Q: What does TM give for ordered CuS0.5Te0.5 (#122) (remark: doubtful: it includes the strain energy of another functional's geometry)?
A: The heat of formation is -0.02 eV per atom.